Calculated properties

r²SCAN+rVV10 gives YInSe3 (R3m) a shear modulus of 19 GPa and a Young's modulus of 47 GPa. DFT-HSE06 gives Na3ScCl6 (P21/c) a theoretical least direct gap of 5.65 eV. r²SCAN, against HSE06's band edges gives a manganese interstitial defect (Mn_i) in Sr3W2O9 (C2/c) a defect's deepest level, from the nearer band edge of 1.93 eV. DFT-r2SCAN predicts that tausonite (STO) has a theoretical band gap of 2.26 eV. In experiments on it, the band gap is 3.2 eV (298 K). TASK predicts that scheelite-type calcium tungsten oxide has a theoretical excess of the least direct gap over the band gap in TASK of 0.00 eV. r²SCAN+rVV10 gives PrRhI (P-3m1) a volume of 30.8 Å³ per atom. DFT-r2SCAN predicts that FeRu (Pm-3m) has a mean energy of a set of vacancies of 2.06 eV. r²SCAN+rVV10 predicts that a columbite-type cadmium metaniobate(110) slab has a surface energy of 1.17 J/m². DFT-r2SCAN gives YMnGe (Pnma) a magnetic moment of 0.00 μB per atom. G₀W₀@r²SCAN gives In10SnS14 (Pm) a theoretical excess of the least direct gap over the band gap by G0W0, before the exciton of 0.22 eV. r²SCAN+rVV10 gives YZrGe (P4/nmm) a volume of 23.0 Å³ per atom. DFT-r2SCAN gives a ThCo2Ni3(221) slab (Cmmm) a surface energy of 2.05 J/m². DFT-r2SCAN gives Sc2CdO (R-3m) a density of 5.46 g/cm³, an energy above competing phases of 119 meV/atom, a cohesive energy of 4.67 eV/atom and a states at Fermi level of 0.58 per eV per atom. G₀W₀@r²SCAN (with r²SCAN's spin-orbit coupling added) gives CaLa2SnO6 (R-3) a theoretical least direct gap by G0W0 with spin-orbit coupling of 7.06 eV and a theoretical excess of the least direct gap over the band gap by G0W0 with spin-orbit coupling of 0.33 eV. r²SCAN+rVV10 predicts that LiLaSb (P6_3/mmc) has a density of 5.73 g/cm³, an energy above competing phases of 6 meV/atom, a cohesive energy of 3.95 eV/atom and a states at Fermi level of 0.46 per eV per atom. DFT-r2SCAN gives the (2-10) surface of Zn8Ge4Si4P15N (P1) a surface energy of 0.92 J/m².